Simulation summary

crystal  space group  case  functional  result
ordered MoSe0.5S1.5  #62  H_i center  r2SCAN+rVV10, against HSE06's band edges  E_C − E_D 0.43 eV; acceptor ionization energy 1.12 eV; ionization energy of the deepest defect level, measured from the nearer band edge 0.43 eV; defect formation energy of interstitial hydrogen in the +1 charge state for E_F at the top of the valence band 1.25 eV
LiZn3InS5  P1  P on S's site  r2SCAN+rVV10, against HSE06's band edges  E_C − E_D 2.65 eV; E_A − E_V of the dopant 0.58 eV; ionization energy of the deepest defect level, measured from the nearer band edge 0.58 eV
antiperovskite Mg3AsN  Pm-3m  interstitial H  r2SCAN, against HSE06's band edges  E_C − E_D 0.98 eV; acceptor ionization energy 1.32 eV; ionization energy of the deepest defect level, measured from the nearer band edge 0.98 eV; defect formation energy of interstitial hydrogen in the +1 charge state for E_F at the top of the valence band 0.96 eV
MgBe3Po2Te2  P-4m2  interstitial H  r2SCAN+rVV10, against HSE06's band edges  E_C − E_D 1.98 eV; acceptor ionization energy 0.45 eV; ionization energy of the deepest defect level, measured from the nearer band edge 0.45 eV; defect formation energy of interstitial hydrogen in the +1 charge state for E_F at the top of the valence band 1.40 eV
Na2BaTe2  #164  Sb_Te center  r2SCAN, against HSE06's band edges  E_C − E_D 2.72 eV; E_A − E_V of the dopant 1.25 eV; ionization energy of the deepest defect level, measured from the nearer band edge 1.25 eV
ZnGe2S3  #44  Ga_Ge center  r2SCAN+rVV10, against HSE06's band edges  E_C − E_D 1.26 eV; ionization energy of the deepest defect level, measured from the nearer band edge 0.99 eV
AgInGeS4  #82  Ga_Ge center  r2SCAN, against HSE06's band edges  E_C − E_D 2.23 eV; acceptor ionization energy 0.57 eV; ionization energy of the deepest defect level, measured from the nearer band edge 0.57 eV; acceptor PL peak energy 1.78 eV; classical barrier for nonradiative carrier capture 3.21 eV
perovskite calcium hafnate  -  Cu_i center  r2SCAN, against HSE06's band edges  E_C − E_D 1.08 eV; acceptor ionization energy 5.07 eV; ionization energy of the deepest defect level, measured from the nearer band edge 2.04 eV
Cs2CuVSe4  #70  Ba_Cs center  r2SCAN+rVV10, against HSE06's band edges  E_C − E_D 0.70 eV; ionization energy of the deepest defect level, measured from the nearer band edge 0.70 eV
Al5Rh3O12  #146  Li_i center  r2SCAN, against HSE06's band edges  E_C − E_D 0.82 eV; ionization energy of the deepest defect level, measured from the nearer band edge 0.82 eV
Sr3LaZr4AsO11  P21  interstitial H  r2SCAN, against HSE06's band edges  E_C − E_D 0.67 eV; acceptor ionization energy 1.35 eV; ionization energy of the deepest defect level, measured from the nearer band edge 0.67 eV; defect formation energy of interstitial hydrogen in the +1 charge state for E_F at the top of the valence band 0.08 eV
AlVO4  P3121  interstitial H  r2SCAN, against HSE06's band edges  E_C − E_D 1.77 eV; ionization energy of the deepest defect level, measured from the nearer band edge 1.77 eV; formation energy of H_i⁺ at the VBM relative to H2 gas -2.34 eV
MgO  Fm-3m  interstitial Cu  r2SCAN, against HSE06's band edges  E_C − E_D 1.06 eV; ionization energy of the deepest defect level, measured from the nearer band edge 1.06 eV
MgSb2S4  #62  Sn_Sb center  r2SCAN+rVV10, against HSE06's band edges  E_C − E_D 1.20 eV; acceptor ionization energy 0.74 eV; ionization energy of the deepest defect level, measured from the nearer band edge 0.74 eV
BeAl27C20As  #8  H_i center  r2SCAN, against HSE06's band edges  E_C − E_D 0.59 eV; acceptor ionization energy 0.72 eV; ionization energy of the deepest defect level, measured from the nearer band edge 0.59 eV; formation energy of H_i⁺ at the VBM relative to H2 gas 0.47 eV
AgCu2TaTe4  #111  H_i center  r2SCAN+rVV10, against HSE06's band edges  E_C − E_D 1.27 eV; acceptor ionization energy 0.83 eV; ionization energy of the deepest defect level, measured from the nearer band edge 0.83 eV; defect formation energy of interstitial hydrogen in the +1 charge state for E_F at the top of the valence band 1.40 eV
As4S6 (arsenic trisulfide)  #227  P_S center  r2SCAN+rVV10, against HSE06's band edges  E_C − E_D 1.31 eV; E_A − E_V of the dopant 1.89 eV; ionization energy of the deepest defect level, measured from the nearer band edge 1.31 eV
InGa2Te3  #12  Cd_In center  r2SCAN+rVV10, against HSE06's band edges  E_C − E_D 1.50 eV; acceptor ionization energy 0.30 eV; ionization energy of the deepest defect level, measured from the nearer band edge 0.30 eV; acceptor PL peak energy 1.28 eV; classical barrier for nonradiative carrier capture 2.29 eV
BaLaAlHfO6  #146  Ag_i center  r2SCAN, against HSE06's band edges  E_C − E_D 1.64 eV; acceptor ionization energy 4.22 eV; ionization energy of the deepest defect level, measured from the nearer band edge 1.64 eV
NaBC  P-6m2  interstitial H  r2SCAN, against HSE06's band edges  E_C − E_D 0.38 eV; acceptor ionization energy 0.68 eV; ionization energy of the deepest defect level, measured from the nearer band edge 0.38 eV; defect formation energy of interstitial hydrogen in the +1 charge state for E_F at the top of the valence band 1.59 eV
Ba3BiBO3  #194  H_i center  r2SCAN, against HSE06's band edges  E_C − E_D 1.40 eV; acceptor ionization energy 0.92 eV; ionization energy of the deepest defect level, measured from the nearer band edge 0.92 eV; defect formation energy of interstitial hydrogen in the +1 charge state for E_F at the top of the valence band 0.59 eV
YZnAsO  P4/nmm  interstitial H  r2SCAN, against HSE06's band edges  E_C − E_D 1.15 eV; acceptor ionization energy 0.64 eV; ionization energy of the deepest defect level, measured from the nearer band edge 0.64 eV; defect formation energy of interstitial hydrogen in the +1 charge state for E_F at the top of the valence band 1.42 eV
KCuHgHfO4  #10  Ni_Cu center  r2SCAN, against HSE06's band edges  E_C − E_D 1.92 eV; acceptor ionization energy 2.05 eV; ionization energy of the deepest defect level, measured from the nearer band edge 1.00 eV; acceptor PL peak energy 1.53 eV; classical barrier for nonradiative carrier capture 1.49 eV
Ga3As2P  #36  H_i center  r2SCAN, against HSE06's band edges  E_C − E_D 0.87 eV; acceptor ionization energy 0.79 eV; ionization energy of the deepest defect level, measured from the nearer band edge 0.79 eV; defect formation energy of interstitial hydrogen in the +1 charge state for E_F at the top of the valence band 1.44 eV
Zn2AuAlTe4  #121  H_i center  r2SCAN, against HSE06's band edges  E_C − E_D 0.81 eV; acceptor ionization energy 0.85 eV; ionization energy of the deepest defect level, measured from the nearer band edge 0.81 eV; defect formation energy of interstitial hydrogen in the +1 charge state for E_F at the top of the valence band 1.08 eV
HgSc2F6  Fd-3m  interstitial H  r2SCAN+rVV10, against HSE06's band edges  E_C − E_D 2.68 eV; acceptor ionization energy 1.78 eV; ionization energy of the deepest defect level, measured from the nearer band edge 1.78 eV; defect formation energy of interstitial hydrogen in the +1 charge state for E_F at the top of the valence band 0.47 eV
wurtz-stannite Ag2CdGeS4  -  Pd_Ag center  r2SCAN+rVV10, against HSE06's band edges  E_C − E_D 1.23 eV; acceptor ionization energy 1.25 eV; ionization energy of the deepest defect level, measured from the nearer band edge 0.56 eV; acceptor PL peak energy 1.04 eV; classical barrier for nonradiative carrier capture 1.40 eV
ZnBe4S5  #4  Al_Zn center  r2SCAN, against HSE06's band edges  E_C − E_D 0.92 eV; acceptor ionization energy 3.90 eV; ionization energy of the deepest defect level, measured from the nearer band edge 0.92 eV
B5C6N5  #8  H_i center  r2SCAN+rVV10, against HSE06's band edges  E_C − E_D 0.54 eV; acceptor ionization energy 1.07 eV; ionization energy of the deepest defect level, measured from the nearer band edge 0.54 eV; defect formation energy of interstitial hydrogen in the +1 charge state for E_F at the top of the valence band 1.29 eV
CuI (copper(I) iodide)  #62  H_i center  r2SCAN, against HSE06's band edges  E_C − E_D 2.21 eV; acceptor ionization energy 1.28 eV; ionization energy of the deepest defect level, measured from the nearer band edge 1.28 eV; defect formation energy of interstitial hydrogen in the +1 charge state for E_F at the top of the valence band 1.25 eV
ZnGaAlTiN4  #7  Ni_Ti center  r2SCAN, against HSE06's band edges  E_C − E_D 3.42 eV; acceptor ionization energy 1.28 eV; deepest-level depth for Ni 1.28 eV
ordered ScGa0.5Al0.5O3  #14  F_i center  r2SCAN, against HSE06's band edges  E_C − E_D 3.95 eV; acceptor ionization energy 2.72 eV; ionization energy of the deepest defect level, measured from the nearer band edge 2.72 eV